Compound, Symmetry, System, Method, Result
trigonal Cs2TiF6, #164, uniaxial strain ∥ [1-100]: +2.4%, HSE06, theoretical band gap 7.11 eV
LiLaVAs2, Pmmm, -, PET-OMat-S (machine-learned potential), shear modulus (Hill average) 44.01 GPa; Young's modulus (Hill average) 108.9 GPa; Poisson's ratio (Hill average) 0.237; longitudinal speed of sound in a polycrystal 4.689 km/s; transverse speed of sound in a polycrystal 2.752 km/s; elastic Debye temperature 335.7 K